Computed values

Formula	Space group	Method	DOS at E$_{F}$ [per eV per atom]
Ag$_{2}$Au$_{5}$Zn	I4/mmm	DFT (r2SCAN)	0.29
LiCu$_{2}$Se$_{2}$	P$\bar{3}$m1	DFT (r2SCAN)	0.65
TiW$_{7}$	R$\bar{3}$m	DFT (r2SCAN)	0.34
ScZrMnCo$_{3}$	R3m	DFT (r2SCAN)	0.68
VRhPt$_{2}$	Amm2	DFT (r2SCAN)	0.78
SrSc2Pd9	R-3m	DFT (r2SCAN)	0.76
Fe$_{2}$NiPt$_{3}$	Cmmm	DFT (r2SCAN)	0.73
Er2Al	Pnma	DFT (r2SCAN)	0.71
Y$_{3}$HfZr$_{2}$N$_{6}$	C2/m	DFT (r2SCAN)	0.23
Cu2MgAsSe4	I-42m	DFT (r2SCAN)	0.42
Ca2YPt	Amm2	DFT (r2SCAN)	0.64
ScNi$_{4}$Al$_{3}$	R$\bar{3}$m	DFT (r2SCAN)	0.43
SrYAu$_{2}$Ge$_{2}$	P$\bar{3}$m1	DFT (r2SCAN)	0.68
Sr$_{3}$In$_{9}$Ga$_{2}$	Immm	DFT (r2SCAN)	0.33
Sc6In2BO	Fm-3m	DFT (r2SCAN)	0.40
Ba4InSn	C2/c	DFT (r2SCAN)	0.41